## polar orthorhombic HfO2 (space group Pca2_1) with 6.25% of the cations replaced by Ba and 6.25% by W, 0 GPa, Hf28Ba2W2O64 quasirandom supercell, single configuration
r²SCAN+rVV10 results
effective coordination number around Ba: 7.0
mean bond length at Ba sites: 2.498 Å
effective coordination number around Hf: 6.5
mean bond length at Hf sites: 2.130 Å
effective coordination number around W: 6.0
mean bond length at W sites: 1.960 Å